{"formula": "non-crystalline In-Zn oxide of metal composition In:Zn = 2:1", "case": "In atom (bonded to 5 O; 3.05 Å from the defect) at interstitial H (charge -1; as H on metal; nearest metals In at 1.9 Å, In at 2.0 Å, Zn at 2.9 Å, In at 3.1 Å and In at 3.1 Å)", "xc": "HSE06 on r²SCAN geometries", "remark": "such values missed their lab check, which had only other elements; a learned potential made the glass; usually not the lowest form at this charge", "QCC C_Q for In-115 [MHz]": 211}
{"formula": "gaseous MnCp(CO)2(NCMe)⁺", "case": "doublet, cation of: (acetonitrile)dicarbonyl(cyclopentadienyl)manganese", "xc": "ωB97X-D3(BJ)", "Cp–Mn–N bond angle [degrees]": 126}
{"formula": "germanium (Ge)", "case": "substitutional carbon impurity neighboring a substitutional carbon impurity, total spin moment of 1 μB in the -1 charge state and 0 μB in the -2 charge state", "xc": "HISS", "remark": "the spin is unsure; the pair isn't bound at some charges", "mass-weighted atomic displacement between the relaxed -1 and -2 charge states [amu^½ Å]": 1.58, "maximum ionic displacement between the -1 and -2 charge states [Å]": 0.15}
{"formula": "hexagonal lanthanum oxide", "case": "titanium atom occupying a lanthanum lattice site, N↑ − N↓ equivalent to 1 μB at q = 0 and 0 μB at q = -1, higher-lying local minimum at q = 0", "xc": "DFT (r2SCAN)", "remark": "the spin is unsure; one vibration describes it poorly; such values missed their lab check", "dimensionless Huang–Rhys coupling constant S for the defect relaxing in charge state 0 from its charge -1 geometry": 37, "effective harmonic phonon energy of the q = 0 potential energy curve in the 0/-1 configuration coordinate diagram [meV]": 23, "effective harmonic phonon energy of the q = -1 potential energy curve in the 0/-1 configuration coordinate diagram [meV]": 17}
{"formula": "aluminum nitride (AlN)", "case": "carbon atom occupying a nitrogen lattice site neighboring a sulfur atom occupying a nitrogen lattice site, charge +1, spin 1/2, about Cs symmetry, nucleus: Al with 4 N at 1.88 to 1.90 Å, 4.76 Å from the atom with the most spin, mean of 2 alike", "xc": "hybrid DFT (HSE06)", "remark": "the isotropic part lacks core polarization", "isotropic hyperfine parameter a for ²⁷Al [MHz]": 3.74, "²⁷Al anisotropic hyperfine constant b (A∥ = a + 2b) [MHz]": 1.02}
{"formula": "the reaction RuCl2(CO)3(g) + 5/2 AlH(CH3)2(g) → RuAl(s) + 5/4 Al(CH3)2Cl(g) + 1/4 AlCl3(g) + 3 CO(g) + 5/2 CH4(g)", "xc": "rev-vdW-DF2", "remark": "this method missed its lab check, putting depositions too far uphill", "ΔE_elec of reaction [eV]": -4.08, "Gibbs free energy change at 200 °C for gaseous reactants and products each at 1 bar [eV]": -5.77, "Gibbs free energy change at 300 °C for gaseous reactants and products each at 1 bar [eV]": -6.14, "Gibbs free energy change at 400 °C for gaseous reactants and products each at 1 bar [eV]": -6.50}
{"formula": "In-Ga-Zn oxide (amorphous, 1:2:1 metal atomic ratio)", "case": "18 Zn atoms, pristine structure from quench run 6", "xc": "HSE06 on r²SCAN geometries", "remark": "such values missed their lab check; a learned potential made the glass", "absolute zinc-67 quadrupolar coupling C_Q averaged over all zinc atoms [MHz]": 22.2, "site-averaged magnitude of the ⁶⁷Zn NMR quadrupolar coupling C_Q (13 sites with 4 O in the first coordination shell) [MHz]": 24.6, "site-averaged magnitude of the ⁶⁷Zn NMR quadrupolar coupling C_Q (5 sites with 5 O in the first coordination shell) [MHz]": 16.0}
{"formula": "S on 1L 1T-HfS₂ (one adsorbed atom)", "xc": "r²SCAN+rVV10", "remark": "not checked against measurements", "adatom binding energy relative to the free atom (negative = bound) [eV]": -2.026}
{"formula": "an extra W atom in organosilicate glass (SiCOH) with one methyl group to three Si", "case": "Fermi level at mid-gap", "xc": "PBEsol on r²SCAN geometries", "remark": "not checked against measurements; the glass is a bond-switching model; a higher charge may be more stable; no lower charge was tried", "most stable charge state [e]": 0.00}
{"formula": "Nb interstitial in hydrogenated amorphous silicon carbonitride (a-SiCN:H, 39 at.% H)", "case": "EF = E_CBM − Eg/2", "xc": "DD-PBE0 on r²SCAN geometries", "remark": "not checked against measurements; the glass is a bond-switching model; no lower charge was tried", "most stable charge state [e]": 0.00}
{"formula": "wurtzite GaN", "sg": "P63mc", "case": "As on N's site next to P on N's site, in its lowest form at each charge", "xc": "hybrid DFT (HSE06)", "remark": "not checked against measurements", "minimum principal component of the elastic dipole tensor for q = 0 (positive = expansive) [eV]": 37.9, "middle principal value of the elastic dipole tensor Pij at q = 0 (positive = expands the crystal) [eV]": 39.1, "elastic dipole tensor, max. principal value (q = 0, > 0 for expansion) [eV]": 41.3}
{"formula": "otherwise H-covered 3C-SiC(001)-2×1", "case": "reaction CH3* + H* → CH4(g) (recombinative desorption) at the two atoms of one dimer (Si-CH3 and Si-H), surface cell area 1.52 nm²", "xc": "transition-state theory on RPBE//r²SCAN+rVV10", "remark": "r2SCAN+rVV10 missed its lab check on barriers; a higher saddle may lie on the way; other bonds change too", "log10[k(1100 °C)/s⁻¹]": 1.9, "log10[k(1350 °C)/s⁻¹]": 3.8, "log10[k(1600 °C)/s⁻¹]": 5.2}